Computed values

[ωB97X-D3(BJ)] gas-phase oxidative addition of SiH2Cl2 to RuCl2(CO)2 to form RuH(SiHCl2)Cl2(CO)2: Ru partial charge in the first reactant (Hirshfeld scheme) = 0.47 e, reacting Si-H bond distance in reactant 2 = 1.47 Å, second-reactant Mayer bond order for the Si–H bond that undergoes reaction = 0.94, Hirshfeld charge at the Si center of the second reactant = 0.35 e
[HSE06 on r²SCAN+rVV10 geometries] Y-substituted AlN in the rocksalt structure (Y cation-site fraction 25%), cell and ions relaxed to zero stress, single Al36Y12N48 SQS cell (remark: the same calculation in r2SCAN+rVV10 missed its lab check): energy relative to the wurtzite phase = 245.2 meV per formula unit
[r²SCAN+rVV10] a shorted capacitor of polar (Pca21) Hf0.5Zr0.5O2 (001) between RuAl(110) electrodes, 8 cation planes thick, ordered alloy, CsCl-type RuAl strained to fit the film, abrupt single-domain model, polarization counted from cubic fluorite, with 1/2 F added for each outermost cation at its top interface, polarized away from the top interface, at the interface that the polarization points toward (remark: not checked against measurements; the film reconstructed here): areal number density of film Zr to electrode Al contacts = 6.3 per nm², shortest distance from a film zirconium atom to an electrode aluminum atom = 2.80 Å, mean contact distance d(Zr_film–Al_electrode) = 3.05 Å, areal number density of film Hf to electrode Al contacts = 6.3 per nm², shortest distance from a film hafnium atom to an electrode aluminum atom = 2.83 Å, mean contact distance d(Hf_film–Al_electrode) = 3.19 Å
[HSE06 on r²SCAN geometries] amorphous In-Ga oxide (In:Ga = 1:1), In atom (bonded to 5 O; 3.10 Å from the defect) at an O vacancy with one H 2.6 Å away (charge -1; as H on metal; the missing O was bonded to 2 In and 1 Ga; the metals nearest to the vacant site are Ga at 1.6 Å, In at 1.9 Å, In at 2.0 Å, Ga at 3.6 Å and In at 3.7 Å) (remark: such values missed their lab check, which had only other elements; a learned potential made the glass; metals trap two of the electrons, and in HSE06 such forms are almost never as stable as charge +1): C_Q (e²qQ/h) of ¹¹⁵In = -222 MHz
[DFT-HSE06] GaAs, Ga_{As}–H_{i} center, charge state 0, total spin 1/2, point group approx. Cs: spin population summed over all As atoms = 0.37 electrons, spin population summed over all Ga atoms = 0.58 electrons, spin population summed over all H atoms = 0.05 electrons
[r²SCAN+rVV10] Si-rich hydrogenated amorphous silicon nitride (a-SiN:H, 13 at.% H, Si52N56H16 supercell), reaction Si-Si + HCl → Si-Cl + H-Si of one molecule with one Si-Si bond, for one 2.28 Å bond taken as typical, between an attacked Si with 2 N and 2 Si nearest neighbours and a leaving Si with 2 N and 2 Si at 86°, 102° and 119° to the bond (remark: barely checked against measurements; the glass is a bond-switching model; other bonds change too; probably about 0.2 eV too low, to judge by coupled cluster on molecules; the highest of 2 saddles; the attacked bond doesn't fully break): transition state energy E_TS (referenced to the free gas and pristine glass) = 1.36 eV, activation energy relative to the molecule's lowest-energy state next to the bond = 1.13 eV
[DFT-r2SCAN] amorphous indium-gallium oxide (3:1 In:Ga), Ga atom (bonded to 6 O; 3.49 Å from the defect) at an O vacancy (charge 0; the missing O was bonded to 4 In; nearest metals In at 1.7 Å, In at 2.3 Å, In at 2.6 Å, In at 2.7 Å and Ga at 2.9 Å) (remark: not checked against measurements; a learned potential made the glass; it may ionize in a larger cell; with the core hole its sign may differ): initial-state Ga 1s core-level binding energy shift relative to the Ga average in the defect-free film = 0.01 eV, initial-state Ga 1s core-level binding energy shift relative to the same atom in the defect-free structure = 0.16 eV
[rev-vdW-DF2] interstitial Ti inside the layer in free-standing monolayer TiS3 (remark: depends on the cell's size; a carrier spreads over the cell; the same atoms are lower as another defect; not checked against measurements): binding energy of the free neutral atom to the sheet (positive if bound) = 6.10 eV